DFT results

| compound | system | functional | remark | log₁₀ of the forward rate constant k_f (s⁻¹) at 200 °C | log₁₀ of the forward rate constant k_f (s⁻¹) at 300 °C | log₁₀ of the forward rate constant k_f (s⁻¹) at 400 °C |
|---|---|---|---|---|---|---|
| reaction SiCl* → Cl* + Si* on Si-terminated tetragonal WSi2(112) precovered with 14.5 Si per nm² | 1.24 nm² cell | harmonic transition-state theory on optB88-vdW//rev-vdW-DF2 | the same calculation in rev-vdW-DF2 missed its lab check on clean surfaces' barriers; the surface itself rearranges; the layer rearranges into a lower form than its reference; the search may have missed a lower arrangement of the layer | 2.0 | 3.8 | 5.1 |